First-principles data

When orthorhombic PrYbS$_3$ [No. 63] is calculated with r²SCAN, the N(E$_F$) including spin-orbit coupling is 0.23 per eV per atom.
We ran r²SCAN on tetragonal Y$_2$ScPt$_2$ [No. 127] and found that its N(E$_F$) including spin-orbit coupling is 0.58 per eV per atom and its cohesive energy E$_c$ including the spin-orbit interaction is 5.60 eV/atom.
When tetragonal NiSbO$_4$ [No. 109] is calculated with r2SCAN+U, the N(E$_F$) including spin-orbit coupling is 0.03 per eV per atom.
When orthorhombic BaIr$_2$Sn$_4$ [No. 62] is calculated with r²SCAN, the N(E$_F$) including spin-orbit coupling is 0.32 per eV per atom.
We ran r²SCAN on orthorhombic Mg$_2$In$_3$Sn$_3$ [No. 47] and found that its N(E$_F$) including spin-orbit coupling is 0.41 per eV per atom.
When hexagonal ErPtAs [No. 194] is calculated with r²SCAN, the N(E$_F$) including spin-orbit coupling is 0.22 per eV per atom.
When PdAu14As [Amm2] is calculated with r²SCAN, the N(E$_F$) including spin-orbit coupling is 0.36 per eV per atom.
When CaScAu4Ga2 [R-3m] is calculated with r²SCAN, the N(E$_F$) including spin-orbit coupling is 0.36 per eV per atom.
We ran r²SCAN on WPd6Cu [P4/mmm] and found that its N(E$_F$) including spin-orbit coupling is 0.42 per eV per atom.
When HfZrAu2Ga2 [P-6m2] is calculated with r²SCAN, the N(E$_F$) including spin-orbit coupling is 0.29 per eV per atom.
When monoclinic U$_2$As [No. 11] is calculated with r²SCAN, the N(E$_F$) including spin-orbit coupling is 1.14 per eV per atom.
We ran r²SCAN on cubic Pa$_7$Tl [No. 225] and found that its N(E$_F$) including spin-orbit coupling is 1.70 per eV per atom.
We ran r²SCAN on hexagonal La$_5$FePb$_3$ [No. 193] and found that its N(E$_F$) including spin-orbit coupling is 0.48 per eV per atom.
We ran r²SCAN on L12 TmTl$_3$ and found that its N(E$_F$) including spin-orbit coupling is 0.53 per eV per atom.
We ran r²SCAN on TaCrPt6 [P4/mmm] and found that its N(E$_F$) including spin-orbit coupling is 0.63 per eV per atom and its cohesive energy E$_c$ including the spin-orbit interaction is 5.79 eV/atom.
We ran r²SCAN on V6AuAl [Pm-3] and found that its N(E$_F$) including spin-orbit coupling is 1.20 per eV per atom.
We ran r²SCAN on tetragonal Ra$_2$Cr$_2$OSe$_2$F$_2$ [No. 139] and found that its N(E$_F$) including spin-orbit coupling is 0.11 per eV per atom.
When Cu2Au4Ga [I4/mmm] is calculated with r²SCAN, the N(E$_F$) including spin-orbit coupling is 0.31 per eV per atom.
We ran r2SCAN+rVV10 on hexagonal SnTeSe$_3$ [No. 186] and found that its N(E$_F$) including spin-orbit coupling is 0.02 per eV per atom.
We ran r2SCAN+rVV10 on monoclinic La$_4$AgTe$_2$Se [No. 10] and found that its N(E$_F$) including spin-orbit coupling is 0.75 per eV per atom.
When KBi2Cl8 [Cmmm] is calculated with r2SCAN+rVV10, the N(E$_F$) including spin-orbit coupling is 0.04 per eV per atom.
When orthorhombic Y$_2$Pt$_3$Si$_2$ [No. 55] is calculated with r²SCAN, the N(E$_F$) including spin-orbit coupling is 0.23 per eV per atom and the cohesive energy E$_c$ including the spin-orbit interaction is 5.98 eV/atom.
When Ba3Pt2Ga2 [Immm] is calculated with r²SCAN, the N(E$_F$) including spin-orbit coupling is 0.58 per eV per atom.
We ran r²SCAN on hexagonal Hf$_2$In [No. 194] and found that its N(E$_F$) including spin-orbit coupling is 1.03 per eV per atom.
When CaPd3Sb [Imma] is calculated with r²SCAN, the N(E$_F$) including spin-orbit coupling is 0.27 per eV per atom.
We ran r²SCAN on orthorhombic Ag$_2$Au$_5$Sb [No. 65] and found that its N(E$_F$) including spin-orbit coupling is 0.30 per eV per atom.
When rhombohedral MgZr$_3$Ir$_4$ [No. 166] is calculated with r²SCAN, the N(E$_F$) including spin-orbit coupling is 0.75 per eV per atom and the cohesive energy E$_c$ including the spin-orbit interaction is 6.33 eV/atom.
When trigonal TaMo$_3$Fe$_8$ [No. 156] is calculated with r²SCAN, the N(E$_F$) including spin-orbit coupling is 0.59 per eV per atom.
When orthorhombic WFe$_{14}$Ge [No. 65] is calculated with r²SCAN, the N(E$_F$) including spin-orbit coupling is 0.57 per eV per atom.
When tetragonal Y$_2$HfRh$_5$B$_2$ [No. 127] is calculated with r²SCAN, the N(E$_F$) including spin-orbit coupling is 0.23 per eV per atom and the cohesive energy E$_c$ including the spin-orbit interaction is 6.17 eV/atom.
We ran r²SCAN on monoclinic Ba$_2$Pd$_6$SnSb [No. 12] and found that its N(E$_F$) including spin-orbit coupling is 0.42 per eV per atom.
We ran r²SCAN on SrAu4Sn [C2/m] and found that its N(E$_F$) including spin-orbit coupling is 0.40 per eV per atom.